When Ti4NbTe8 [C2/m] is calculated with r2SCAN+rVV10, the ρλ product along the least favorable axis is 107 ×10⁻¹⁶ Ω m² and the degree of transport spin polarisation is 72 %.